First-principles data

Within HSE, monoclinic Cu3AsS3Se in Cm (remark: doubtful) is found to have a theoretical VBM–CBM gap of 0.47 eV.
ScGaAlN3 in P3m1 (+5.4% shear strain between [0001] and [11-20]) was studied in GW (G0W0@PBE), where its theoretical VBM–CBM gap equals 2.37 eV.
Within HSE, tetragonal ZrPd5In in P4/mmm is found to have a theoretical VBM–CBM gap of 0.00 eV.
ScCr2AlO6 in R3 (+1.6% uniaxial strain along [0001], other dimensions held) was studied in HSE, where its theoretical VBM–CBM gap equals 4.39 eV.